First-principles data

[PBEsol] Sn₂VTa (I4mm, No. 107): formation enthalpy = 0.00 eV per atom
[HSE06] ZnTaHf (Ima2, No. 46): formation enthalpy = -0.01 eV per atom